Computed values

TaSn3Se8 (P-3m1), neutral Se-on-Sn antisite (site 2 of 2), 36-atom cell by vdW-DF-C09 => density of states within about 0.4 eV of the Fermi level 0.223 states/eV per atom
Hf3ZrN2 (P-3m1), O substituting for N (next to 6 Hf), 1 in 12 by r²SCAN+rVV10 => density of states within about 0.4 eV of the Fermi level 0.586 states/eV per atom
Mg5PdAl (P4/mmm), Cu substituting for Mg (14-fold site), 1 in 20 by r²SCAN => density of states within about 0.4 eV of the Fermi level 0.329 states/eV per atom
tetragonal Ni1 O1 (I4/mmm) by vdW-DF => density of states within about 0.4 eV of the Fermi level 0.492 states/eV per atom, spin polarisation near the Fermi level -11.02 %, largest spin moment on one atom 1.536 μB [experiment: Ni1 O1 (Fm-3m): ordered moment 1.77 μB (for Ni)]
trigonal Ba3 Fe2 La1 O9 (P-3m1), neutral vacant oxygen site (5-fold site), 30-atom simulation cell by r²SCAN => density of states within about 0.4 eV of the Fermi level 0.069 states/eV per atom, spin polarisation near the Fermi level 79.23 %, net spin moment of the cell 16 μB, largest spin moment on one atom 3.186 μB
Mg2La3Al7 (R-3m), neutral La vacancy (20-fold site), 48-atom cell by GGA-PBEsol => density of states within about 0.4 eV of the Fermi level 0.422 states/eV per atom
tetragonal Ga1 Ni2 Ti2 (P4/mbm), neutral titanium antisite on the gallium site, 30-atom simulation cell by AM05 => density of states within about 0.4 eV of the Fermi level 0.825 states/eV per atom
hP12-WB<sub>2</sub> (P6<sub>3</sub>/mmc), germanium substituting for tungsten, 1 out of 16 by r²SCAN+SOC => density of states within about 0.4 eV of the Fermi level 0.294 states/eV per atom